DFT results

* amorphous TiO2 with 4.1 OH per nm², tricarbonyl(trimethylenemethane)ruthenium adsorbed on a full inhibitor layer of pyridine (bound by pyridine + H* → C5H6N*; 1.4 per nm²), less one molecule per cell,, 1.46 nm² cell: transition-state theory on r2SCAN+rVV10 (remark: not checked against measurements; one patch of a glass that a learned potential made; with estimated vibrations) Arrhenius activation energy of molecular desorption (250 °C) 0.57 eV, log10 of the prefactor of molecular desorption in s⁻¹ (250 °C) 17.6, log10 of the rate constant of molecular desorption in s⁻¹ (150 °C) 10.7, log10 of the rate constant of molecular desorption in s⁻¹ (250 °C) 12.0, log10 of the rate constant of molecular desorption in s⁻¹ (350 °C) 12.9
* reaction CH3C(CH2)C(CH2)(CH3)O* → dmbd* + O* on Ru(10-11), dmbd: 2,3-dimethylbutadiene: harmonic transition-state theory on RPBE//rev-vdW-DF2 log10 of the forward rate constant in s⁻¹ (200 °C) 8.0, log10 of the forward rate constant in s⁻¹ (300 °C) 8.9, log10 of the forward rate constant in s⁻¹ (400 °C) 9.6, log10 of the backward rate constant in s⁻¹ (300 °C, per site at unit coverages) -2.6
* regular Si-Si bond with added H and OH near the interface of nitrided SiO2 on Si(001), Si side of interface 1, d = 1.2 Å: DFT-r2SCAN (remark: one site in one model; this method missed its lab check) Si-H bond length (charge state 0) 1.520 Å, harmonic Si-H stretch wavenumber (charge state 0) 1954 cm-1, anharmonic Si-H stretch wavenumber (charge state 0) 1884 cm-1, harmonic Si-D stretch wavenumber (charge state 0) 1406 cm-1, anharmonic Si-D stretch wavenumber (charge state 0) 1368 cm-1
* perovskite-phase PbTiO3, fully relaxed, space group P4mm: r2SCAN+rVV10 (remark: not checked against measurements; functionals give different forms of the perovskite cell) mean bond length of Pb 2.623 Å, shortest bond of Pb 2.507 Å, effective coordination number of Pb 7.9, largest displacement of Pb from its ideal site 0.51 Å, mean bond length of Ti 1.910 Å, shortest bond of Ti 1.763 Å
* atomic F adsorbed on Ge(111), with one H on each top Ge atom, coverage 0.80 per nm², reacted: HF (with H from the surface, unbound): HSE06-D3//r2SCAN+rVV10 (remark: not checked against measurements; other products may be lower) reactive adsorption energy from the gas (negative if exothermic) -2.96 eV
* monoclinic IGZO (InGaZnO4) in P2/m, pair made of an interstitial H atom and Sn replacing Ga, cation-ordered cell, M = 1 μB at charge +1, M = 0 μB at charge 0, metastable structure in charge state 0: DD-r2SCAN (remark: one charge is never the lowest (negative U); the pair isn't bound at some charges; one vibration describes it poorly; such barriers missed their lab check, and real ones can be far lower) classical capture barrier from the configuration-coordinate curves (electron capture at charge +1) 0.04 eV, classical capture barrier from the configuration-coordinate curves (hole capture at charge 0) 1.34 eV
* gas-phase ion-pair formation e⁻ + SiMeBr → SiBr⁺ + CH3⁻ + e⁻: CCSD(T)//ωB97X-D3(BJ) (remark: not checked against measurements) thermochemical threshold energy at 0 K 10.28 eV
* single gas-phase pair of neutral Kr and In atoms, most stable electronic state found within the spin-unrestricted approach: scalar-relativistic r2SCAN expectation value of S² (1.3 Å apart) 0.76, expectation value of S² (1.4 Å apart) 0.76, expectation value of S² (1.5 Å apart) 0.76, expectation value of S² (1.6 Å apart) 0.76, expectation value of S² (1.8 Å apart) 0.76, expectation value of S² (2 Å apart) 0.76
* layered hexagonal (held flat) ZnO, clamped to the wurtzite phase's (0001) plane at -3% biaxial strain: HSE06 on r2SCAN+rVV10 geometries (remark: this method missed its lab check) calculated band gap 2.85 eV
* α-cristobalite SiO2(101) slab with single (Q3) silanols at a coverage of 4.9 nm⁻², C atom (in C9H24N3Zr; bonded to 3 H and C; one of 3 alike) of the adsorbed product of the step O-H* + Zr(NEtMe)4 → O-Zr(NEtMe)3* + HNEtMe, surface concentration Γ = 0.61 nm⁻²: r2SCAN ΔSCF on r2SCAN+rVV10 geometries (remark: not checked against measurements; the product may have lower forms) core-level C 1s binding-energy shift (relative to C bonded to 3 H and C in gaseous Zr(NEtMe)4) -0.02 eV, initial-state part of the C 1s shift (relative to C bonded to 3 H and C in gaseous Zr(NEtMe)4) 0.47 eV, final-state (screening) part of the C 1s shift (relative to C bonded to 3 H and C in gaseous Zr(NEtMe)4) -0.49 eV
* Si32P4O74 model of phosphosilicate glass with one phosphorus atom per eight silicon atoms, reaction Si-O + NH3 → Si-NH2 + H-O of one molecule with one Si-O bond, 3 typical bonds, averaged: rev-vdW-DF2 on r2SCAN+rVV10 geometries (remark: the same calculation in r2SCAN+rVV10 missed its lab check on reaction energies; the glass is a bond-switching model; at some sites the attacked bond doesn't fully break) reaction energy (from the free gas and the empty glass, negative if favourable) 0.79 eV
* α-germanium selenide, P replacing Se, atoms exchanged with reservoirs of the pure elements: r2SCAN+rVV10 with HSE06 band edges (remark: not checked against measurements) formation energy with Fermi level in mid gap 0.84 eV, most stable charge with Fermi level in mid gap -1 e